| compound | symmetry | system | lab value | functional | remark | result |
|---|---|---|---|---|---|---|
| Nb₅Te₄ (110) surface | I4/m, No. 87 | 21.8-Å-thick slab | - | r²SCAN+SOC | - | density of states N(E) averaged over approximately E_F ± 0.2 eV 0.551 states/eV per atom |
| AuY (100) surface | Cmcm, No. 63 | 7.4-Å-thick slab | - | TM | - | density of states N(E) averaged over approximately E_F ± 0.2 eV 1.008 states/eV per atom |
| 2H-TaSe2 | P63/mmc | Cu substituting for Ta, 1 in 8 | - | r²SCAN+D3(BJ) | - | a 3.436 Å; c-axis lattice parameter 13.02 Å; ⟨d⟩ from the doped site to its 6 NNs 2.619 Å; relative change in volume per atom -0.217 % |
| BaGe₂NiSn | I4mm, No. 107 | Ag-for-Ni substitution, 1 out of 5 | - | r²SCAN | - | a 4.675 Å; c-axis lattice parameter 10.41 Å; ⟨d⟩ from the doped site to its 5 NNs 2.766 Å; relative change in volume per atom 2.847 % |
| GeNiV (100) surface | P2₁/m, No. 11 | 10.9-Å-thick slab | - | r²SCAN+rVV10 | - | work function φ 4.37 eV |
| Ag₃Hf | P4/nmm, No. 129 | neutral Ag vacancy (site 2 of 3), calculated in a cell of 32 atoms | - | r²SCAN | - | average outward displacement of the defect's nearest neighbors -0.156 Å; max. displacement of host atoms 0.195 Å |
| CdIn₄SSb₄ | R3m, No. 160 | - | - | SevenNet-0 (machine-learned potential) | - | G_VRH 11.61 GPa; Young's modulus (Voigt–Reuss–Hill average) 31.49 GPa; elastic constant C11 52.64 GPa; elastic constant C12 28.97 GPa; elastic constant C13 27.34 GPa; elastic constant C33 56.96 GPa |
| HfRuSi | Pnma, No. 62 | - | - | GGA-PBEsol | - | Debye characteristic temperature from elastic data 380.7 K |
| barium zinc oxide (010) surface | Pna2₁, No. 33 | 11.0-Å-thick slab | - | MS0 | - | EA 1.19 eV |
| AlGa₃P₂Sb₂ | C2, No. 5 | neutral Sb vacancy, 32 atoms per supercell, pure elements as reference | - | DFT-LDA | doubtful: it includes the strain energy of another functional's geometry | defect formation enthalpy ΔH_f 3.14 eV |
| lithium niobite | P6₃/mmc, No. 194 | Ir-for-Li substitution, dopant: Ir, 25% | - | revTPSS | doubtful | maximum spin magnetic moment on a single atom 1.660 Bohr magnetons |
| Cu₆NiZn | P4/mmm, No. 123 | Li-for-Cu substitution (site 1 of 2), 1 out of 24 | - | r²SCAN | - | energy of substitution -0.05 eV |
| Ba₂Sb₂Zn | Cmc2₁, No. 36 | - | - | GGA-PBEsol | doubtful: the gap is so narrow that the bands may be inverted | average electron effective mass 0.36 m0 |
| fcc cobalt metal (111) surface | - | 14.0-Å-thick slab | Co (fcc, Fm-3m): work function = 5 eV | r²SCAN | - | work function φ 5.13 eV |
| vanadium aluminium carbide | - | (11-20)-oriented film, with a thickness of about 7 Å, orientation given in the ordered crystal's own axes | - | HSE | - | work function φ 3.57 eV |
| ZrMoWO8 | Cc | - | - | r²SCAN | - | cell volume per atom 13.1 A^3/atom |